Simulation summary

- LiCuFe2Se4 (P-42m): DFT-r2SCAN formation energy -0.58 eV per atom
- Li2PtAs2 (P-3m1): DFT-r2SCAN net spin moment 0.00 Bohr magnetons per atom
- CsScS2 (I-42d): DFT-HSE06 volume per atom 34.1 A^3/atom
- Cl4 Cr1 Li2 (C2/m, No. 12): r2SCAN+rVV10 mass density 2.57 g cm⁻³, E_compound − E_competing phases 7 meV/atom, cohesive energy per atom 3.58 eV per atom